Simulation summary

Within MACE-MPA-0 (machine-learned potential), TiSiO4 (I4_1/a, no. 88) (uniaxial strain ∥ [110]: +4.5%) is found to have a strain energy of 14.37 meV per atom and a uniaxial stress (+ tensile, − compressive) of 10.89 GPa. Nb7Cu (I4/mmm) (+5.4% shear strain between [001] and [100]) was studied in PET-OMAD-S (machine-learned potential), where its strain energy equals 4.230 meV per atom and its τ equals 1.583 GPa. La2CuP2O (C2/m) (-1.5% biaxial strain in the (001) plane, other dimensions held) was studied in MACE-MPA-0 (machine-learned potential), where its strain energy equals 6.612 meV per atom and its avg. in-plane stress (+ = tension) equals -3.684 GPa. Within PET-OMAD-S (machine-learned potential), TiAl2 (I4_1/amd, no. 141) ((001) biaxial strain, ε = -1.5%) is found to have a strain energy of 4.757 meV per atom and an avg. in-plane stress (+ = tension) of -3.420 GPa. Within PET-OMat-S (machine-learned potential), CaSb (P6_3/mmc, no. 194) ((0001) biaxial strain, ε = +1.5%) is found to have a strain energy of 4.306 meV per atom and an avg. in-plane stress (+ = tension) of 1.271 GPa. CaIn2 (P6_3/mmc, no. 194) ((11-20) biaxial strain, ε = +3%) was studied in PET-OMat-S (machine-learned potential), where its strain energy equals 9.964 meV per atom and its avg. in-plane stress (+ = tension) equals 1.816 GPa. chalcopyrite CuGaS2 ((110) biaxial strain, ε = -3.6%) was studied in PET-OMAD-S (machine-learned potential), where its strain energy equals 22.80 meV per atom and its avg. in-plane stress (+ = tension) equals -5.630 GPa. open-framework Si (Si24) (Cmcm, no. 63) (+1.12% shear deformation between [010] and [100]) was studied in LAK, where its strain energy equals 0.498 meV per atom and its τ equals 0.653 GPa. Within rev-vdW-DF2, SnTe (Pnma, no. 62) ((100) biaxial strain, ε = +1.6%) is found to have a strain energy of 3.579 meV per atom and an avg. in-plane stress (+ = tension) of 1.111 GPa. Within PET-MAD-S 1.6 (machine-learned potential), Si3As4 (P-43m, no. 215) (uniaxial ε_[111] = -4.5%, ε_⊥ = 0) is found to have a strain energy of 19.50 meV per atom and a uniaxial stress (+ tensile, − compressive) of -6.502 GPa. Within PET-OMat-S (machine-learned potential), beta-CuCNS (R3m, no. 160) ((10-10) biaxial strain, ε = -1%) is found to have a strain energy of 1.384 meV per atom and an avg. in-plane stress (+ = tension) of -1.321 GPa. Within MEAM (force field), B19 TiPt (Pmma, no. 51) (uniaxial strain ∥ [010]: +4.5%) is found to have a strain energy of 10.27 meV per atom and a uniaxial stress (+ tensile, − compressive) of 3.838 GPa. A 2D form of Sb2S3 (uniaxially strained by +1.6% along a shortest lattice vector, transverse dimensions unchanged) was studied in DFT (r2SCAN), where its strain energy equals 1.393 meV per atom and its uniaxial stress (tension positive) equals 0.689 N/m. Li6PO5Br (F-43m, no. 216) ((001) plane strained biaxially by +1.5%, remaining dimensions unchanged) was studied in DFT (r2SCAN), where its strain energy equals 1.574 meV per atom and its avg. in-plane stress (+ = tension) equals 2.129 GPa. Within BEEF-vdW, Ba2ZnSeO6 (Fm-3m, no. 225) (uniaxial strain ∥ [001]: +1.2%) is found to have a strain energy of 0.171 meV per atom and a uniaxial stress (+ tensile, − compressive) of 0.482 GPa. K2Fe2AlGaH12 (C2, no. 5) ((001) biaxial strain, ε = +3%) was studied in DFT (r2SCAN), where its strain energy equals 4.707 meV per atom and its avg. in-plane stress (+ = tension) equals 2.510 GPa. Within DFT (r2SCAN), In2Ge2O7 (Fd-3m) (+1.5% biaxial strain in the (111) plane) is found to have a strain energy of 4.094 meV per atom and an avg. in-plane stress (+ = tension) of 4.391 GPa. Within PET-MAD-S 1.6 (machine-learned potential), Nb2BiS6 (C2/m, no. 12) ((001) biaxial strain, ε = -1.5%) is found to have a strain energy of 5.339 meV per atom and an avg. in-plane stress (+ = tension) of -2.449 GPa. Within rev-vdW-DF2, Ga8TeSe4S3 (P3m1, no. 156) ((0001) plane strained biaxially by -2.4%, remaining dimensions unchanged) is found to have a strain energy of 11.59 meV per atom and an avg. in-plane stress (+ = tension) of -3.151 GPa. A-La2O3 (uniaxial strain ∥ [11-20]: +2%) was studied in LAK, where its strain energy equals 1.630 meV per atom and its uniaxial stress (+ tensile, − compressive) equals 1.528 GPa. GaAl7P2As6 (Pm, no. 6) ((100) plane strained biaxially by +2%, remaining dimensions unchanged) was studied in GFN1-xTB (tight binding), where its strain energy equals 7.890 meV per atom and its avg. in-plane stress (+ = tension) equals 2.767 GPa. Within SevenNet-0 (machine-learned potential), Mg2CrTaN4 (P2/m, no. 10) (uniaxial ε_[100] = +1.5%, ε_⊥ = 0) is found to have a strain energy of 2.220 meV per atom and a uniaxial stress (+ tensile, − compressive) of 4.591 GPa. BaSrNH (Cm, no. 8) ((010) biaxial strain, ε = +1%) was studied in DFT (r2SCAN), where its strain energy equals 0.763 meV per atom and its avg. in-plane stress (+ = tension) equals 0.728 GPa. inverse Heusler Mn2CoGe ((001) plane strained biaxially by -2.25%, remaining dimensions unchanged) was studied in SevenNet-0 (machine-learned potential), where its strain energy equals 13.60 meV per atom and its avg. in-plane stress (+ = tension) equals -8.713 GPa.